m-HfO₂, Li substitutional on Hf, charge -2, spin 1/2, about C1 symmetry, nucleus: O with 3 Hf at 2.03 to 2.16 Å, 2.8 Å from the atom with the most spin by DFT-HSE06 (remark: this charge is never the stable one) -> ¹⁷O isotropic hyperfine coupling constant -6.90 MHz, anisotropic ¹⁷O hyperfine coupling constant b (A∥ = a + 2b) -6.48 MHz, CQ(¹⁷O) -0.99 MHz, η 0.54, net spin within the atom's Voronoi cell 0.035 electrons, site-projected net spin of s character (PAW sphere) 0.001 electrons
α-quartz O₂Si, N substitutional on O paired with an interstitial Cu atom, charge +1, spin 1/2, about C1 symmetry, nucleus: O with 2 Si at 1.63 to 1.67 Å and 1 Cu at 2.31 Å, 2.31 Å from the atom with the most spin by PBEsol on HSE06 geometries -> ¹⁷O isotropic hyperfine coupling constant -25.7 MHz, anisotropic ¹⁷O hyperfine coupling constant b (A∥ = a + 2b) -8.51 MHz, CQ(¹⁷O) -4.50 MHz, net spin within the atom's Voronoi cell 0.048 electrons